1. aqueous reaction [WO3(OH)]⁻ + C3H6O3 → [WO2(C3H4O3)(OH)(H2O)]⁻, ligand, in any protonation state: L-lactate: ωB97M-V/SMD//B3LYP-D4 with no outer waters (remark: not checked against measurements, and ωB97M-V/SMD's mean absolute error on binding constants is 9.3 log units) log10 of the equilibrium constant at 25 °C 5.8, standard Gibbs energy of reaction at 25 °C -33.2 kJ/mol
2. solution equilibrium [Ge(OH)6]^2- + C2H4O3 <=> [Ge(C2H2O3)(OH)4]^2- + 2 H2O with water as the solvent, ligand, in any protonation state: glycolate: DLPNO-CCSD(T)/CBS//B3LYP-D4 plus ωB97M-V/SMD solvation with no outer waters (remark: not checked against measurements, and ωB97M-V/SMD's mean absolute error on binding constants is 9.3 log units) log10 of the equilibrium constant at 25 °C 16.3
3. formation of [ReO3(C2H4NO2)(H2O)] and H2O from [ReO3(OH)(H2O)] and C2H5NO2 in aqueous solution, ligand, in any protonation state: glycinate: ωB97M-V/SMD//B3LYP-D4 with 12 explicit outer waters plus a DLPNO-CCSD(T) correction found without them (remark: not checked against measurements, and ωB97M-V/SMD's mean absolute error on binding constants is 2.5 log units; a species may have a lower form) log10 of the equilibrium constant at 25 °C 4.4
4. solution-phase reaction [Sb(OH)6]⁻ + C6H6O2 ⇌ [Sb(C6H4O2)(OH)4]⁻ + 2 H2O in water, ligand, in any protonation state: catecholate: ωB97M-V/SMD//B3LYP-D4 with no outer waters (remark: not checked against measurements, and ωB97M-V/SMD's mean absolute error on binding constants is 9.3 log units) log10 of the equilibrium constant at 25 °C 6.8, standard Gibbs energy of reaction at 25 °C -38.9 kJ/mol
5. ligand exchange between [TiO(C3H2O4)(OH)2]²⁻ and C3H4O4 in water (yielding [Ti(C3H2O4)2(OH)2]²⁻ + H2O), ligand, in any protonation state: malonate: r2SCAN-D4/SMD//B3LYP-D4 with 12 explicit outer waters (remark: not checked against measurements, and ωB97M-V/SMD's mean absolute error on binding constants is 2.5 log units) log10 of the equilibrium constant at 25 °C 10.3
6. formation of [Zr(C3H6NO3)(OH)3(H2O)2] and H2O from [Zr(OH)4(H2O)2] and C3H7NO3 in aqueous solution, ligand, in any protonation state: L-serinate: ωB97M-V/SMD//B3LYP-D4 with 12 explicit outer waters (remark: not checked against measurements, and ωB97M-V/SMD's mean absolute error on binding constants is 2.5 log units) log10 of the equilibrium constant at 25 °C 2.6, standard Gibbs energy of reaction at 25 °C -14.9 kJ/mol
7. displacement of 2 H2O from [Zr(OH)2(H2O)6]²⁺(aq) by C2H4O2(aq) to form [Zr(C2H3O2)(OH)(H2O)5]²⁺(aq), ligand, in any protonation state: acetate: PBE0-D3(BJ)/SMD//B3LYP-D4 with no outer waters (remark: not checked against measurements, and ωB97M-V/SMD's mean absolute error on binding constants is 9.3 log units) log10 of the equilibrium constant at 25 °C 5.1
8. the aqueous equilibrium [Hf(OH)4(H2O)2] + C7H6O2 ⇌ [Hf(C7H5O2)(OH)3(H2O)2] + H2O, ligand, in any protonation state: benzoate: PBE0-D3(BJ)/SMD//B3LYP-D4 with no outer waters (remark: not checked against measurements, and ωB97M-V/SMD's mean absolute error on binding constants is 9.3 log units) log10 of the equilibrium constant at 25 °C 3.5
9. uptake of one C6H13NO4 molecule by [TaO(OH)3(H2O)2](aq) to produce [Ta(C6H10NO4)(OH)2(H2O)](aq) with loss of 3 H2O, ligand, in any protonation state: bicinate: ωB97M-V/SMD//B3LYP-D4 with 12 explicit outer waters (remark: not checked against measurements, and ωB97M-V/SMD's mean absolute error on binding constants is 2.5 log units) log10 of the equilibrium constant at 25 °C 7.2, standard Gibbs energy of reaction at 25 °C -40.9 kJ/mol
10. the aqueous equilibrium [Sn(H2PO4)(OH)3(H2O)2] + H3PO4 ⇌ [Sn(H2PO4)2(OH)2(H2O)2] + H2O, ligand, in any protonation state: phosphate: ωB97M-V/SMD//B3LYP-D4 with no outer waters (remark: not checked against measurements, and ωB97M-V/SMD's mean absolute error on binding constants is 9.3 log units) log10 of the equilibrium constant at 25 °C 8.4, standard Gibbs energy of reaction at 25 °C -48.1 kJ/mol
11. aqueous equilibrium [VO(C2HO4)(OH)(H2O)2]⁺ + C2H2O4 ⇌ [VO(C2HO4)(C2H2O4)(OH)(H2O)2]⁺, ligand, in any protonation state: oxalate: ωB97M-V/SMD//B3LYP-D4 with 12 explicit outer waters (remark: not checked against measurements, and ωB97M-V/SMD's mean absolute error on binding constants is 2.5 log units; a species often fell apart among outer waters) log10 of the equilibrium constant at 25 °C -2.0, standard Gibbs energy of reaction at 25 °C 11.3 kJ/mol